## gas-phase dissociative electron attachment e⁻ + Ti(vinyl)4 → Ti(vinyl)3 + C2H3⁻
CCSD(T)//ωB97X-D3(BJ) results
remark: not checked against measurements
thermochemical threshold at 0 K: 2.09 eV

## gas-phase electron-impact dissociative ionization e + Cr(CO)₄(NH₃) → Cr(CO)₄⁺ + NH₃ + 2e
ωB97M-V//ωB97X-D3(BJ) results
remark: not checked against measurements; far from the other functionals; a ground state's spin is unsure
thermochemical threshold at 0 K: 7.53 eV

## gas-phase ion-pair formation e⁻ + TiPh(OMe)3 → Ti(OMe)3⁺ + Ph⁻ + e⁻
ωB97M-V//ωB97X-D3(BJ) results
remark: not checked against measurements
thermochemical threshold at 0 K: 8.42 eV

## gas-phase dissociative electron attachment e⁻ + MoCl5(thf) → MoCl4(thf)⁻ + Cl, thf: tetrahydrofuran
PBE0-D3(BJ)//ωB97X-D3(BJ) results
remark: not checked against measurements
thermochemical threshold at 0 K: -0.67 eV

## gas-phase ion-pair formation e⁻ + CoF(iPr-amd) → CoF⁻ + iPr-amd⁺ (rearranged) + e⁻, iPr-amd: N,N'-diisopropylacetamidinato
B2GP-PLYP-D3(BJ)//ωB97X-D3(BJ) results
remark: not checked against measurements
thermochemical threshold at 0 K: 8.22 eV

## gas-phase dissociative ionization e⁻ + TiF(NMe2) → TiF + NMe2⁺ (rearranged) + 2 e⁻
r²SCAN-D4//ωB97X-D3(BJ) results
remark: not checked against measurements
thermochemical threshold at 0 K: 9.47 eV

## gas-phase dissociative electron attachment e⁻ + Mg(iPr)2 → Mg(iPr)⁻ + iPr
CCSD(T)//ωB97X-D3(BJ) results
remark: not checked against measurements
thermochemical threshold at 0 K: 1.17 eV

## the gas-phase dissociative electron attachment e⁻ + ZnEt2(NH3) → ZnEt(NH3) + C2H5⁻
CCSD(T)//ωB97X-D3(BJ) results
remark: not checked against measurements
thermochemical threshold at 0 K: 3.22 eV

## gas-phase dissociative electron attachment e⁻ + CuH(vtms) → Cu(vtms) + H⁻, vtms: vinyltrimethylsilane
CCSD(T)//ωB97X-D3(BJ) results
remark: not checked against measurements
thermochemical threshold at 0 K: 2.89 eV

## gas-phase dissociative ionization e⁻ + PtCpMe3 → PtMe3 + Cp⁺ + 2 e⁻
r²SCAN-D4//ωB97X-D3(BJ) results
remark: not checked against measurements
thermochemical threshold at 0 K: 11.20 eV

## the gas-phase dissociative electron attachment e⁻ + LaH(iPr)2 → LaH(iPr)⁻ (rearranged) + iPr
PBE0-D3(BJ)//ωB97X-D3(BJ) results
remark: not checked against measurements
thermochemical threshold at 0 K: 1.83 eV

## dissociative electron attachment to gas-phase Mn(OH)(CO)₃ forming OH⁻ and Mn(CO)₃
CCSD(T)//ωB97X-D3(BJ) results
remark: not checked against measurements; some of this molecule's thresholds have a large triples correction; spin-contaminated
thermochemical threshold at 0 K: 2.98 eV

## gas-phase dissociative ionization e⁻ + ScCl2(NEt2) → ScCl(NEt2) + Cl⁺ + 2 e⁻
ωB97M-V//ωB97X-D3(BJ) results
remark: not checked against measurements
thermochemical threshold at 0 K: 18.29 eV

## ion-pair process e⁻ + SeH(NiPr₂)(g) → SeH⁻(g) + NiPr₂⁺(g, rearranged) + e⁻
PBE0-D3(BJ)//ωB97X-D3(BJ) results
remark: not checked against measurements
thermochemical threshold at 0 K: 4.44 eV

## the gas-phase dissociative ionization e⁻ + As(NMe2) → As + NMe2⁺ (rearranged) + 2 e⁻
B2GP-PLYP-D3(BJ)//ωB97X-D3(BJ) results
remark: not checked against measurements; a ground state's spin is unsure
thermochemical threshold at 0 K: 7.95 eV

## the gas-phase dissociative ionization e⁻ + Pt(OH)(acac) → Pt(acac)⁺ + OH + 2 e⁻, acac: acetylacetonato
ωB97M-V//ωB97X-D3(BJ) results
remark: not checked against measurements
thermochemical threshold at 0 K: 10.60 eV

## gas-phase dissociative ionization e⁻ + TeMe(OtBu) → Te(OtBu) + CH3⁺ + 2 e⁻
B2GP-PLYP-D3(BJ)//ωB97X-D3(BJ) results
remark: not checked against measurements
thermochemical threshold at 0 K: 11.94 eV

## free-molecule process MoO₂Cl₂(thf) + e⁻ → MoOCl₂(thf)⁺ + O⁻ + e⁻, thf: tetrahydrofuran
r²SCAN-D4//ωB97X-D3(BJ) results
remark: not checked against measurements
thermochemical threshold at 0 K: 11.36 eV

## gas-phase ion-pair formation e⁻ + Al(EtCp)Me → AlMe⁺ + EtCp⁻ + e⁻
CCSD(T)//ωB97X-D3(BJ) results
remark: not checked against measurements
thermochemical threshold at 0 K: 8.05 eV

## gas-phase dissociative electron attachment e⁻ + TeMe(NHtBu) → TeMe⁻ + NHtBu
B2GP-PLYP-D3(BJ)//ωB97X-D3(BJ) results
remark: not checked against measurements
thermochemical threshold at 0 K: 0.43 eV

## gas-phase dissociative electron attachment e⁻ + PdMe2(PMe3) → PdMe(PMe3) + CH3⁻
ωB97M-V//ωB97X-D3(BJ) results
remark: not checked against measurements
thermochemical threshold at 0 K: 1.84 eV

## the gas-phase dissociative ionization e⁻ + NbCl4(OtBu) → NbCl4⁺ + OtBu + 2 e⁻
ωB97M-V//ωB97X-D3(BJ) results
remark: not checked against measurements
thermochemical threshold at 0 K: 11.27 eV

## gas-phase dissociative ionization e⁻ + SeMePh → SeMe⁺ + Ph + 2 e⁻
PBE0-D3(BJ)//ωB97X-D3(BJ) results
remark: not checked against measurements
thermochemical threshold at 0 K: 11.92 eV

## gas-phase ion-pair formation e⁻ + La(OEt)3 → La(OEt)2⁺ + OEt⁻ + e⁻
B2GP-PLYP-D3(BJ)//ωB97X-D3(BJ) results
remark: not checked against measurements
thermochemical threshold at 0 K: 7.74 eV